Computed values

crystal & case & theory & remark & result \\
\hline
α-cristobalite SiO2(101) surface with 4.9 single silanol groups per nm² & surface O atom (bonded to Si, and to Ru of the adsorbate; 0.3 Å below the adsorbate-free surface's top heavy atom) beside the adsorbed product of the step O-H* + Ru(EtCp)(dmpd) → O-Ru(dmpd)* + EtCpH (dmpd = 2,4-dimethylpentadienyl), surface coverage 0.61 nm⁻² & r2SCAN ΔSCF on r2SCAN+rVV10 geometries & its lab check passed, but had no case like this; the product may have lower forms & O 1s core ionization energy (relative to the vacuum level of the surface with no adsorbate, calibrated using one experimental peak) 535.71 eV; XPS chemical shift of O 1s from the substrate component -2.26 eV; O 1s initial-state shift vs. the substrate line -1.32 eV; final-state relaxation term in BE(O 1s) − BE(substrate O 1s) -0.94 eV \\
hydroxylated monoclinic HfO2(-111), with 2.3 terminal OH and 2.3 bridging OH per nm² & surface O atom (bonded to 3 Hf, and to Hf of the adsorbate; 1.0 Å below the adsorbate-free surface's top heavy atom) beside the adsorbed product of the step O-H* + HfI4 → O-HfI3* + HI, coverage 0.76 per nm² & HSE06 ΔSCF on r2SCAN+rVV10 geometries & its lab check passed, but had no case like this; the product may have lower forms & O 1s core ionization energy (relative to the vacuum level of the surface with no adsorbate, calibrated using one experimental peak) 535.37 eV; XPS chemical shift of O 1s from the substrate component 0.17 eV \\